DFT results

Q: What does rVV10 give for neutral Mo on the Se site (next to 2 Mo and 1 Nb) in NbMoS2Se2 [No. 2] (pure-element reservoirs, 24-atom supercell) (remark: doubtful: it relaxed to a cell whose proportions differ from the given one's by over 8%)?
A: The formation energy is 3.58 eV.

Q: What does MACE-MPA-0 (machine-learned potential) give for Fe4NiPt3 [No. 139]?
A: The volume is 13.5 A^3/atom.

Q: What does HSE06+D3(BJ) give for an ultrathin sheet of MgPt3O8 [No. 166] (2L)?
A: The calculated bandgap is 0.00 eV.

Q: What does r2SCAN give for the (10-10) surface of ScAuIn [P-62m] (11.0 Å film) (remark: doubtful)?
A: The density of states N(E) averaged over approximately E_F ± 0.2 eV is 0.629 states/eV per atom.

Q: What does r2SCAN give for neutral Ge on the Ta site (14-fold site) in Hf2Ta3Ge4 [No. 14] (36-atom simulation cell)?
A: The average outward displacement of the defect's nearest neighbors is 0.023 Å and the maximum host-atom displacement Δr_max is 0.049 Å.

Task: estimate the HSE06 result for the (100) facet of BaZnO2 (barium zinc oxide) [No. 62] (6.0-Å-thick slab).
Answer: EA 1.41 eV

Q: What does LDA give for Cu2GeSe3 (copper germanium selenide) [No. 8]?
A: The density of states N(E) averaged over approximately E_F ± 0.4 eV is 0.206 states/eV per atom.

Task: estimate the PBEsol result for a FeRh2In(110) slab [No. 225] (8.7-Å-thick slab).
Answer: density of states N(E) averaged over approximately E_F ± 0.2 eV 0.547 states/eV per atom, spin polarization near the Fermi level -47.10 % and highest spin moment of any atom 3.259 μ_B

Q: What does HSE06 give for a BaFeTeO6(11-20) slab [No. 149] (7.6-Å-thick slab) (remark: doubtful: the k-mesh, or the interpolation on it, may be too coarse)?
A: The calculated bandgap is 0.27 eV.

Q: What does HSE06 give for the (11-20) facet of KHS (potassium sulfhydrate) [No. 160] (4.9-Å-thick slab)?
A: The EA is 1.56 eV.

Q: What does LDA give for the (11-20) surface of Cu2Al [P-3m1] (8.2 Å film) (remark: doubtful: it includes the strain energy of another functional's geometry)?
A: The γ_surf is 1.59 J m⁻².

Task: estimate the BLYP result for ordered Ga0.5Al0.5Sb [No. 122].
Answer: hole conductivity effective mass (directional harmonic mean) 0.097 m_0